DFT results

Task: estimate the HSE06 result for C<sub>2</sub>H<sub>2</sub>BrN<sub>3</sub> (space group No. 61).
Answer: calculated band-gap energy 5.90 eV

Q: What does HSE06 give for GeNiSe (space group No. 29)?
A: The calculated band-gap energy is 0.00 eV.

Task: estimate the r²SCAN+rVV10 result for C<sub>13</sub>H<sub>14</sub>FNO<sub>7</sub>S (space group No. 4).
Answer: calculated band-gap energy 3.55 eV

Task: estimate the HSE06 result for KFe2PdBr8 (space group Cm).
Answer: calculated band-gap energy 1.41 eV

Q: What does HSE06 give for As<sub>4</sub>Ba<sub>3</sub>Sn<sub>2</sub> (space group No. 14)?
A: The calculated band-gap energy is 1.29 eV.

Task: estimate the r2SCAN result for GaPZr<sub>2</sub> (space group No. 63).
Answer: calculated band-gap energy 0.00 eV

Q: What does HSE06 give for AcBaLiO<sub>3</sub> (space group No. 63)?
A: The calculated band-gap energy is 4.29 eV.

Task: estimate the HSE06 result for C13H18O6 (space group C2).
Answer: calculated band-gap energy 4.66 eV

Task: estimate the r²SCAN+rVV10 result for Hf<sub>3</sub>In<sub>2</sub>Se<sub>6</sub> (space group No. 12).
Answer: calculated band-gap energy 0.00 eV

Task: estimate the HSE06 result for Na4InSbO6 (space group C2).
Answer: calculated band-gap energy 4.11 eV

Task: estimate the HSE06 result for F<sub>6</sub>NaPd (space group No. 148).
Answer: calculated band-gap energy 1.13 eV

Q: What does r²SCAN+rVV10 give for Br<sub>6</sub>Cl<sub>2</sub>GePb<sub>3</sub> (space group No. 12)?
A: The calculated band-gap energy is 2.42 eV.

Q: What does HSE06 give for silicon(IV) oxide (space group No. 122)?
A: The calculated band-gap energy is 7.71 eV.
Measurements on SiO2 (quartz, P3121) find a band gap of 9.0 eV (approximate).

Task: estimate the HSE06 result for AsINa<sub>6</sub>O<sub>5</sub> (space group No. 216).
Answer: calculated band-gap energy 3.63 eV

Q: What does GW (G0W0@r²SCAN) give for MgCdTe2 (space group I-42d)?
A: The calculated band-gap energy is 2.94 eV.

Q: What does HSE06 give for Cl<sub>8</sub>Cu<sub>2</sub>Ir (space group No. 2)?
A: The calculated band-gap energy is 0.75 eV.